First-principles data

| Crystal | System | Theory | Remark | A_iso(⁷⁵As) [MHz] | ⁷⁵As anisotropic hyperfine constant b (A∥ = a + 2b) [MHz] |
|---|---|---|---|---|---|
| ZB gallium(III) arsenide | Co interstitial defect, charge +1, spin 1, about Td symmetry, nucleus: As with 4 Ga at 2.47 to 2.49 Å and 1 Co at 2.83 Å, 2.83 Å from the atom with the most spin, mean of 6 alike | DD-PBE0 on HSE06 geometries | the isotropic part lacks core polarization | 39.0 | 3.37 |